DFT results

According to HSE06, the (La_Hf + W_Hf) complex in baddeleyite-type hafnium oxide (charge -1, spin 1, about C1 symmetry, nucleus: Hf with 7 O at 2.05 to 2.26 Å, 3.4 Å from the atom with the most spin) (remark: hardly checked against measurements for such a metal; the isotropic part lacks core polarization) has a principal ¹⁷⁷Hf hyperfine value (smallest in size) of 6.24 MHz, a principal ¹⁷⁷Hf hyperfine value (middle in size) of 6.69 MHz and a principal ¹⁷⁷Hf hyperfine value (largest in size) of 7.06 MHz.